First-principles data

With r2SCAN, we obtain for Cd3Mg3SeSTe4 (Cm) (m/n superlattice, m = 1, n = 1) a CBM effective mass of 0.16 m_0.

With LDA, we obtain for InSH (Pm) a CBM effective mass of 0.27 m_0.

With WC, we obtain for NaSrHgBi (F-43m) (remark: doubtful: the gap is so narrow that the bands may be inverted) a CBM effective mass of 0.17 m_0.

Calculations on SnMgSbAs (Cc) with r2SCAN yield a CBM effective mass of 0.07 m_0.

With HSE06, we obtain for Hf2SiGeO8 (I-4m2) (m/n superlattice, m = 1, n = 1) a CBM effective mass of 0.56 m_0.

With r2SCAN, we obtain for TiFe2Si (Fm-3m) (remark: doubtful) a CBM effective mass of 1.25 m_0.

With r2SCAN, we obtain for CdAgNaSe2 (P3m1) (remark: doubtful: the gap is so narrow that the bands may be inverted) a CBM effective mass of 0.10 m_0.

Calculations on MgZnS2 (P3m1) (3 + 3 superlattice) with PBEsol yield a CBM effective mass of 0.21 m_0.

Calculations on RbCsC2N2 (Pm) (m/n superlattice, m = 1, n = 1) with PBEsol yield a CBM effective mass of 0.76 m_0.

With r2SCAN, we obtain for TiCu4GeS6 (Cm) a CBM effective mass of 0.65 m_0.

Calculations on VAlO4 (Fd-3m) with LDA yield a CBM effective mass of 2.68 m_0.

Calculations on ZrRb2I3Br3 (R-3m) (m/n superlattice, m = 2, n = 2) with r2SCAN (remark: doubtful) yield a CBM effective mass of 1.44 m_0.